DFT results

compound, symmetry, method, result
monoclinic Ni2Ba2Sb2N, "C2/m, no. 12", r²SCAN, bulk modulus 52 GPa
hexagonal Fe2CuAgO4, "P-6m2, no. 187", r2SCAN+U shifted to the HSE06 gap, refractive index at long wavelengths 2.53; electronic permittivity 6.40; refractive index at 589 nm 3.12; birefringence at long wavelengths 0.098; birefringence at 589 nm 0.244; onset of direct absorption at 1 per μm 2.01 eV